First-principles data

compound  system  functional  remark  ¹⁷O NMR quadrupolar coupling parameter C_Q [MHz]
InGaZnO4 in the amorphous phase  O atom (bonded to 1 In and 2 Ga at 1.85 to 2.10 Å) (the higher in coupling of 2 such), defect-free, melt-quenched sample 2  LAK on r2SCAN geometries  such values missed their lab check; a learned potential made the glass  4.85